DFT results

formula; symmetry; theory; result
Sr4Al6O12(SO4); I-43m; HSE; "ion-clamped dielectric constant 2.46; refractive index (RI) 1.57; linear birefringence 0.000; below-bandgap Fresnel reflectance 0.049; electronic dipole polarizability 31.7 Å³ per formula unit"
MgTa₂O₆; Pmn2₁; r²SCAN; maximum polar LO phonon wavenumber 939 1/cm